At the r2SCAN level, a dilute Pr impurity in Mo₃N₂ in R3̄m, rhombohedral shows an enthalpy of solution of Pr of 1.43 eV, a solution energy of Pr at the solubility limit of 3.62 eV and a misfit volume of Pr of 13.4 Å3.
At the r2SCAN level, a dilute Pr impurity in ScTi₂N₃ in Immm, orthorhombic shows an enthalpy of solution of Pr of 0.97 eV, a solution energy of Pr at the solubility limit of 2.94 eV and a misfit volume of Pr of 16.4 Å3.